tantalum niobium oxide (TaNbO5) (Cc)
functional: r²SCAN
remark: signs depend on the cell's orientation
r21 Pockels coefficient: -3.26 pm/V
r13 Pockels coefficient: -3.18 pm/V
r53 Pockels coefficient: -1.70 pm/V
r31 Pockels coefficient: -0.57 pm/V